Simulation summary

[r²SCAN+rVV10 on rev-vdW-DF2 geometries] (110) face of bare molybdenum, ordered monolayer of the phosphonic acid C10H6F17O3P (R-PO(OH)2 → RPO3H* + ½ H2, R = 1H,1H,2H,2H-perfluorodecyl) (remark: this kind of calculation missed its lab check): packing density with the lowest energy per molecule (out of 2.38, 2.86 and 3.58) = 3.58 molecules/nm²
[rev-vdW-DF2] uncoated TiN(100) substrate, ordered monolayer of the carboxylic acid C3H6O2 (R-COOH → RCOO* + ½ H2, R = ethyl) (remark: this kind of calculation missed its lab check): packing density with the lowest energy per molecule (out of 3.2, 3.74 and 4.48) = 4.48 molecules/nm²
[rev-vdW-DF2] clean (001) surface of monoclinic HfO2, ordered monolayer of the thiol C8H18S (R-SH → RS* + H*, R = octyl, H* on a surface anion) (remark: this kind of calculation missed its lab check; at one density or more, includes a rearrangement of the surface): packing density with the lowest energy per molecule (out of 2.53 and 3.79) = 2.53 molecules/nm²
[BEEF-vdW on rev-vdW-DF2 geometries] (111)-oriented silicon passivated with one hydrogen atom on each topmost atom, ordered monolayer of the alkene C8H8 (Si-H* + R-CH=CH2 → Si-CH2CH2R*, R = phenyl) (remark: this kind of calculation missed its lab check): packing density with the lowest energy per molecule (out of 3.13, 3.91 and 5.21) = 3.91 molecules/nm²
[optB88-vdW on rev-vdW-DF2 geometries] (110) face of bare tantalum, ordered monolayer of the thiol C4H10S (R-SH → RS* + ½ H2, R = butyl) (remark: this kind of calculation missed its lab check): packing density with the lowest energy per molecule (out of 3.72, 4.35 and 5.21) = 3.72 molecules/nm²
[BEEF-vdW on rev-vdW-DF2 geometries] (0001) face of bare cobalt, ordered monolayer of the carboxylic acid C9H18O2 (R-COOH → RCOO* + ½ H2, R = octyl) (remark: this kind of calculation missed its lab check): packing density with the lowest energy per molecule (out of 3.81, 4.76 and 5.44) = 3.81 molecules/nm²
[r²SCAN+rVV10 on rev-vdW-DF2 geometries] bare Ru(0001), ordered monolayer of the thiol C4H10S (R-SH → RS* + ½ H2, R = butyl) (remark: this kind of calculation missed its lab check): packing density with the lowest energy per molecule (out of 3.97, 4.54 and 5.29) = 4.54 molecules/nm²
[rev-vdW-DF2] uncoated Cu2O(111) substrate, ordered monolayer of the amine C12H27N (R-NH2 → RNH2*, R = dodecyl) (remark: this kind of calculation missed its lab check; a non-stoichiometric surface may be more stable; at one density or more, not every molecule is bonded to the surface; at one density or more, includes a rearrangement of the surface): packing density with the lowest energy per molecule (out of 3.23 and 4.84) = 3.23 molecules/nm²
[optB88-vdW on rev-vdW-DF2 geometries] bare monoclinic ZrO2(-111), ordered monolayer of the phosphonic acid C4H11O3P (R-PO(OH)2 → RPO3H* + H*, R = butyl, H* on a surface anion) (remark: this kind of calculation missed its lab check; at one density or more, a proton has passed between the heads, so the equation gives their average form; at one density or more, protons moved, so the layer isn't quite the equation's product): packing density with the lowest energy per molecule (out of 2.25 and 4.51) = 2.25 molecules/nm²
[rev-vdW-DF2] (100) face of bare copper, ordered monolayer of the carboxylic acid C9H18O2 (R-COOH → RCOO* + ½ H2, R = octyl) (remark: this kind of calculation missed its lab check): packing density with the lowest energy per molecule (out of 3.94, 4.51 and 5.26) = 4.51 molecules/nm²
[rev-vdW-DF2] bare (0001)-oriented α-Al2O3 substrate, ordered monolayer of the alcohol C4H10O (R-OH → RO* + H*, R = butyl, H* on a surface anion) (remark: this kind of calculation missed its lab check; at one density or more, protons moved, so the layer isn't quite the equation's product; at one density or more, a surface atom has sunk, which raises the work function, and another form may be as low): packing density with the lowest energy per molecule (out of 2.56, 3.41 and 5.11) = 2.56 molecules/nm²
[rev-vdW-DF2] bare anatase TiO2(101), ordered monolayer of the sulfonic acid C4H10O3S (R-SO3H → RSO3* + H*, R = butyl, H* on a surface anion) (remark: this kind of calculation missed its lab check): packing density with the lowest energy per molecule (out of 2.58, 3.45 and 5.17) = 2.58 molecules/nm²